r2SCAN run on zinc-blende GaSb, In_{Ga}, neutral finished: on-site force constant of In (in any direction) = 8.0 eV/Å²
HSE06-D3(BJ)//r2SCAN+rVV10 run on SiOCH model surface of methylated a-SiO2 (2.8 Si-CH3/nm², 1.4 OH/nm²), reaction Ru(PhEt)(Et-chd) → Ru(PhEt)* + Et-chd (Ru(PhEt)(Et-chd) = (1-ethyl-1,4-cyclohexadiene)(ethylbenzene)ruthenium), 1.45 nm² cell (remark: r2SCAN+rVV10 missed its lab check on barriers; a lower path may exist; from a constrained structure, not a true saddle; one patch of a glass that a learned potential made; the slab may have a lower form) finished: activation barrier (from the adsorbed state) = 1.82 eV, transition-state energy (relative to the separated reactants) = 0.81 eV
r2SCAN run on ZrO2, polar orthorhombic phase (Pca21), (111) film at +1% biaxial strain, uniform polarization reversal through the tetragonal structure (remark: the same calculation in r2SCAN+rVV10 missed its lab check; real films switch at far lower fields) finished: intrinsic coercive field from the path's steepest slope (forward) = 10.0 MV/cm, intrinsic coercive field from the path's steepest slope (backward) = 10.2 MV/cm
r2SCAN+rVV10 run on Cu (111), bare, reaction Ru(tmm)(CO)3 → Ru(tmm)(CO)2* + CO* (Ru(tmm)(CO)3 = tricarbonyl(trimethylenemethane)ruthenium) at a full inhibitor layer of trichloro(propyl)silane (bound by Si(nPr)Cl3 → SiC3H7Cl2* + Cl*; 2.0 per nm²), less one molecule per cell,, 1.48 nm² cell (remark: not checked against measurements; a higher saddle may lie on the way; the inhibitors move aside, over an unknown barrier) finished: transition-state energy (relative to the separated reactants) = -0.80 eV, activation barrier (from the adsorbed state) = 0.42 eV, shift of the transition-state energy by the inhibitor (inhibited less uninhibited surface, each at its best site) = -0.04 eV
r2SCAN run on alpha-Ga2O3 (R-3c), As on O's site finished: distance from the As atom to its nearest neighbour, O (charge +5) = 1.73 Å, displacement of the As atom from the lattice site (charge +5) = 1.17 Å, distance from the As atom to its nearest neighbour, O (charge +4) = 1.77 Å, displacement of the As atom from the lattice site (charge +4) = 1.24 Å, distance from the As atom to its nearest neighbour, O (charge +3) = 1.80 Å, displacement of the As atom from the lattice site (charge +3) = 1.26 Å
PBEsol run on N on O's site in a stack of monoclinic HfO2(010) between W(110) electrodes with 5.6 more O per nm², 1.7 Å from the electrode's outer plane at interface 1, at a site bonded to 2 Hf + 2 W, 9.4×10¹³ per cm² (remark: one site in one model; only its sign was checked against measurements) finished: shift of the electron barrier (positive if the effective work function rises) = 0.10 eV
r2SCAN (VASP) run on Ag (#225), H interstitial at the (111) intrinsic stacking fault (remark: not checked against measurements) finished: segregation energy (on the lowest site in the fault, negative if bound) = -0.017 eV
optB88-vdW//rev-vdW-DF2 run on reaction Ni(Me-amd)* + H* → Ni* + HMe-amd* on Si-terminated NiSi2(111), HMe-amd: N,N'-dimethylacetamidine, Me-amd: N,N'-dimethylacetamidinate (remark: this method puts whole depositions too far uphill) finished: reaction energy (each species adsorbed separately) = 0.82 eV
rev-vdW-DF2 run on OH adsorbed on (100)-oriented CoSi with Co/Si termination after predeposition of 15.4 Si atoms/nm², 1.17 nm² cell (remark: the surface itself rearranges) finished: net Bader charge on the adsorbate = -0.81 e, work function change on adsorption = -0.14 eV, highest harmonic wavenumber of the adsorbate = 3696 cm-1
transition-state theory on RPBE//r2SCAN+rVV10 run on biaxially strained (−1.5%) clean Si(001)-(2×1), reaction SiH4(g) → SiH3* + H* (dissociative adsorption) at the two atoms of one dimer (bare Si and bare Si), 2.29 nm² cell (remark: r2SCAN+rVV10 missed its lab check on barriers) finished: log10 of the rate of crossing the barrier in s⁻¹ (from the gas at 1 Torr, per free site, 400 °C) = -0.1, log10 of the rate of crossing the barrier in s⁻¹ (from the gas at 1 Torr, per free site, 600 °C) = 0.6, log10 of the rate of crossing the barrier in s⁻¹ (from the gas at 1 Torr, per free site, 800 °C) = 1.1, log10 of the rate of crossing the barrier in s⁻¹ (from the gas at 1 Torr, per free site, 1000 °C) = 1.5
RPBE//r2SCAN+rVV10 run on stepped 4H-SiC(000-1) surface with bilayer steps, H-terminated except at the reaction site, reaction SiHCl3(g) → SiHCl2* + Cl* (dissociative adsorption) at two neighbouring atoms of a step's edge (bare Si and bare Si), 2.62 nm² cell (remark: r2SCAN+rVV10 missed its lab check on barriers; a lower path may exist; a spin crossing wasn't calculated; its electronic state is in doubt) finished: activation barrier (from the adsorbed state) = 0.37 eV, reverse barrier = 2.48 eV, overall barrier (largest rise from any state to a later one) = 0.53 eV
ωB97M-V//ωB97X-D3(BJ) run on loss of F⁻ from SnFI on gas-phase electron attachment to leave neutral SnI (remark: not checked against measurements) finished: thermochemical threshold energy at 0 K = 1.61 eV
PBEsol at r2SCAN's lattice run on zinc-blende SiGe (F-43m), P on Si's site next to interstitial H, an ordered alloy, charge 0, C3v symmetry, local vibrational mode: the highest of 2, mainly a stretch of P-H (remark: may depend on the cell's size and k-points; rough, as the stretch pulls hard on its neighbours) finished: harmonic wavenumber = 1576 cm-1
RPBE + defect scattering theory run on CuAl (#12), Cl_{i}, cell with β = 125° (remark: not checked against measurements; a host atom left its site as it relaxed) finished: residual resistivity in the dilute limit (averaged over directions) = 19.7 μΩ cm per at.%
rev-vdW-DF2//r2SCAN+rVV10 run on Ru(0001), with a quarter layer of O in hcp hollows (2×2), etch step HCl(g) → Cl (on 1 Ru) + H (on 1 O) (HCl splitting its H-Cl bond, starting over Ru and O), 1.01 nm² cell (remark: not checked against measurements) finished: adsorption energy before reaction (negative if bound) = -0.61 eV, reaction energy (from the separated reactants to the product) = -1.02 eV
r2SCAN on r2SCAN+rVV10 geometries run on bare, unpassivated (001) surface of the monoclinic polymorph of HfO2, Mo atom (bonded to 2 O and 2 Cl, and to 2 O of the surface) of intact adsorbed MoO2Cl2, coverage 0.95 per nm² (remark: the surface is metastable, as it has a lower form; partly dissociated, with a bond stretched by over 18%; at best metastable, as a reacted form is lower; a bond of the surface opens; less sure, as electrons probably drifted into a level that the hole pulls down) finished: Bader charge of Mo (with the core hole, counting its charge) = 2.34 e, adsorbate's gain of Bader electrons with the core hole (which overstates the charge transfer) = 0.48
PBEsol ΔSCF on r2SCAN+rVV10 geometries run on amorphous InGaZnO4 with 6.9 OH per nm², Si atom (in H8NSi3; bonded to 2 H and N, and to O of the surface) of reacted trisilylamine (split into H8NSi3 (on O) and H (on Ga)), coverage 0.86 per nm² (remark: not checked against measurements; one small patch, and a learned potential made the glass; the surface is metastable, as it has a lower form; other products may be lower) finished: core-level Si 2p3/2 binding-energy shift (relative to Si bonded to 3 H and N in gaseous SiH3(NSi2H6)) = -1.03 eV
r2SCAN run on amorphous indium gallium oxide with an atomic In:Ga ratio of 1:1, In atom (bonded to 5 O and 1 H; to 6 O without the defect; 2.00 Å from the defect) at interstitial H (charge -1; as H on metal; nearest metals Ga at 1.7 Å, In at 2.0 Å, Ga at 2.7 Å, In at 3.3 Å and In at 3.3 Å) (remark: not checked against measurements; a learned potential made the glass; usually not the lowest form at this charge; without the cell's charged background, about 0.2 eV higher per unit of positive charge; with the core hole its sign may differ) finished: initial-state In 1s binding-energy shift (relative to its element's mean in the defect-free film) = -0.02 eV, initial-state In 1s binding-energy shift (relative to the same atom without the defect) = 0.01 eV
RPBE on r2SCAN geometries run on RuAl (#221), substitutional Cr on the Ru sublattice at an anti-phase boundary on (112), with a shift of 1/2[11-1], after sliding sideways from the ideal structure (remark: not checked against measurements) finished: segregation energy (on the site nearest the fault plane, negative if bound) = -0.622 eV
RPBE run on the (22-43) twin boundary in WC-type WC (remark: not checked against measurements) finished: grain boundary energy = 3.921 J/m²
rev-vdW-DF2 run on CH3C on the mixed nitrogen/titanium-terminated TiN (100) surface finished: net Bader charge on the adsorbate = -0.24 e, work function change on adsorption (one adsorbate per 1.07 nm²) = 0.08 eV, highest harmonic wavenumber of the adsorbate = 2996 cm-1
ωB97M-V//ωB97X-D3(BJ) run on gaseous AlH(PH3), name: hydrido(phosphine)aluminium finished: ground-state spin multiplicity = 1
harmonic transition-state theory on optB88-vdW//rev-vdW-DF2 run on reaction RhCp(CO)2* → RhCp(CO)* + CO* on Rh(111) precovered with 1.3 (Cp) per nm², 1.57 nm² cell (remark: the same calculation in rev-vdW-DF2 missed its lab check on clean surfaces' barriers; may be too fast, as any rise to the separated fragments isn't counted) finished: log10 of the reaction probability per collision from the gas (300 °C, if the layer doesn't block it) = 0.0
r2SCAN ΔSCF on HSE06 geometries run on SiO2/4H-SiC stack with (0001) and (000-1) interfaces (model 3), C atom (bonded to 4 Si at 1.90 to 1.96 Å; 1.9 Å from the defect's centre; 1.2 Å into the 4H-SiC from the interface at the Si face (0001) of 4H-SiC) at a Si dangling bond (backed by three C) (charge 0; spin moment 1 μB; 0.7 Å into the 4H-SiC from the interface at the Si face (0001) of 4H-SiC) in a stack (remark: atoms' shifts narrowly missed their lab check; one small model of the interface; the mean of any spin-split line) finished: core-level C 1s binding-energy shift (relative to the mean line inside the 4H-SiC without the defect) = 0.44 eV
r2SCAN ΔSCF run on amorphous Al2O3 between TiN(001) electrodes with 5.2 more O per nm², N atom (bonded to 6 Ti at 2.10 to 2.12 Å; 4.3 Å into the electrode from the electrode's outer plane) in a stack (remark: atoms' shifts narrowly missed their lab check; one small model of the interface; the stack has a lower, rebuilt form) finished: core-level N 1s binding energy (from the Fermi level, calibrated to one measured line) = 397.29 eV, core-level N 1s binding-energy shift (relative to the mean line inside the electrode) = 0.00 eV
RPBE on r2SCAN geometries run on W_Ta in a-Ru50Ta50, mean over sites (remark: the same calculation in r2SCAN missed its lab check; a learned potential made the glass; only 1 site gave a value; sites were chosen for an easy hop of the host's atom) finished: activation energy of the vacancy hop relative to Ta's own (barrier difference less binding) = 0.11 eV
r2SCAN+rVV10 run on bare bixbyite-type Y2O3(111), reaction Y(hfac)* + Hhfac(g) → Y(hfac)2* + H* (on O) at a top Y atom (originally bonded to 5 O), 1.94 nm² cell (remark: not checked against measurements; a state may be metastable) finished: reaction energy of the ligand's uptake = -2.31 eV
ωB97M(2)//PBE0-D3(BJ) run on gas-phase reaction SiHCl3 → SiCl3 + H (remark: not checked against measurements) finished: reaction enthalpy at 298 K = 388.3 kJ/mol
a collision-limit estimate on ωB97M-V//PBE0-D3(BJ) run on gas-phase reaction ZnHMe → ZnH + Me (remark: not checked against measurements) finished: log10 of an upper bound on the high-pressure rate constant in s⁻¹ (200 °C) = -16.8, log10 of an upper bound on the high-pressure rate constant in s⁻¹ (300 °C) = -10.8, log10 of an upper bound on the high-pressure rate constant in s⁻¹ (400 °C) = -6.6
PBEsol run on tetragonal (P42/nmc) ZrO2 with Y on 6.25% of the cation sites and Nb on 6.25% of the cation sites, clamped to the polar phase's (001) plane at -2% biaxial strain, in its own lowest orientation, one quasi-random Zr28Y2Nb2O64 cell (remark: the same calculation in r2SCAN+rVV10 missed its lab check) finished: mean static permittivity (at fixed strain) = 40.8, static permittivity normal to the film (at fixed strain, with its fourfold axis along the film's normal) = 23.1, lowest principal static permittivity (at fixed strain) = 23.1, middle principal static permittivity (at fixed strain) = 47.6, highest principal static permittivity (at fixed strain) = 51.7
ωB97M-V//ωB97X-D3(BJ) run on gas-phase dissociative ionization e⁻ + c-C3F6O → C2F3O⁺ (SMILES F[C]1OC1(F)F) (rearranged) + CF3 + 2 e⁻, parent molecule: hexafluoropropylene oxide finished: thermochemical threshold energy at 0 K = 12.08 eV
a collision-limit estimate on CCSD(T)//PBE0-D3(BJ) with Lindemann falloff run on gas-phase reaction Al(C2H5)Cl2 → AlCl2 + C2H5 (remark: not checked against measurements) finished: log10 of an upper bound on the rate constant in s⁻¹ (300 °C, in 100 Pa of N2) = -10.5